First-principles data

At the r2SCAN level, Nb₃Co₃C [Fd3̄m, #227] shows a g(EF) of 0.83 per eV per atom.

According to r2SCAN, Ta₁₄W [P4₂/mnm, #136] has a g(EF) of 0.64 per eV per atom.

According to r2SCAN, CaPdTe [P6₃/mmc, #194] has a g(EF) of 0.004 per eV per atom.

At the r2SCAN level, AlTi₄S₈ [R3̄m, #166] shows a g(EF) of 0.31 per eV per atom.

At the r2SCAN level, Na₃PaNp₂S₆ [C2/m, #12] shows a g(EF) of 0.41 per eV per atom.

At the r2SCAN+rVV10 level, SnTa₂Te₄ [P2₁/c, #14] shows a g(EF) of 0.031 per eV per atom.

According to r2SCAN, PaRu₂Au [P4/mmm, #123] has a g(EF) of 0.73 per eV per atom.

According to r2SCAN, V₆MoIr [Amm2, #38] has a g(EF) of 0.77 per eV per atom.

At the r2SCAN level, Fe2Pd2Pt [Immm] shows a g(EF) of 0.62 per eV per atom.

According to r2SCAN, YZnGa5 [P4/mmm] has a g(EF) of 0.30 per eV per atom.

At the r2SCAN level, Fe₃Al₂Ge₃ [P1̄, #2] shows a g(EF) of 0.084 per eV per atom.

According to r2SCAN, VW₄Al [C2/m, #12] has a g(EF) of 0.42 per eV per atom.

According to r2SCAN, HfZr₂NiIr₂Ga₃ [Amm2, #38] has a g(EF) of 0.36 per eV per atom.

At the r2SCAN level, Ti₅TaIr₆ [Immm, #71] shows a g(EF) of 0.57 per eV per atom.

According to r2SCAN, Mn₄Ga₂CN [P3̄m1, #164] has a g(EF) of 0.25 per eV per atom.

At the r2SCAN level, BaZrIr [P4/nmm, #129] shows a g(EF) of 0.97 per eV per atom.

At the r2SCAN level, Th₂BeC₂ [I4/mmm, #139] shows a g(EF) of 0.51 per eV per atom.

At the r2SCAN level, La₂Pt₄SnSb₃ [P4̄m2, #115] shows a g(EF) of 0.43 per eV per atom.

According to r2SCAN, Y₃Co₃Ni [Cmcm, #63] has a g(EF) of 0.69 per eV per atom.

According to r2SCAN, NdPtGe₂ [Immm, #71] has a g(EF) of 0.29 per eV per atom.

At the r2SCAN level, Ba₂Pt₅Ga₄ [Fmmm, #69] shows a g(EF) of 0.32 per eV per atom.

According to r2SCAN, Ce2TaIr4Si3 [P-4m2] has a g(EF) of 0.85 per eV per atom.

According to r2SCAN, TaCoAs [P6̄2m, #189] has a g(EF) of 0.70 per eV per atom.

At the r2SCAN level, Au₆Zn₂Ge [C2/m, #12] shows a g(EF) of 0.27 per eV per atom.

According to r2SCAN, Y₈P₃OS₄ [R3̄m, #166] has a g(EF) of 0.33 per eV per atom.

At the r2SCAN level, Ho9CSb5O4 [P4/n] shows a g(EF) of 0.076 per eV per atom.

According to r2SCAN, TiPd₄Zn₅ [P4/mmm, #123] has a g(EF) of 0.39 per eV per atom.

At the r2SCAN level, FeNi2Au [I4/mmm] shows a g(EF) of 0.51 per eV per atom.

At the r2SCAN level, Nb shows a g(EF) of 1.42 per eV per atom.

According to r2SCAN, Hf₅RhSb₂ [I4/mcm, #140] has a g(EF) of 0.92 per eV per atom.

According to r2SCAN, YScS [Pmmn] has a g(EF) of 0.62 per eV per atom.

According to r2SCAN, PaCoAl [P6̄2m, #189] has a g(EF) of 0.57 per eV per atom.